1. isolated W adatom at a close-packed step edge of Ta(110): r2SCAN+rVV10 (remark: this method missed its lab check on barriers; the slab's magnetism may be an artefact) hopping activation energy along the base of the step 0.694 eV, Schwoebel barrier for hopping over the step edge (descent saddle less terrace saddle) 1.566 eV, ESB for descent by exchange (descent transition state relative to terrace transition state) -0.662 eV